At the HSE06 level, monoclinic CuNbO3 (No. 12) shows an average distance from Nb to its 6 nearest neighbors of 2.000 Å.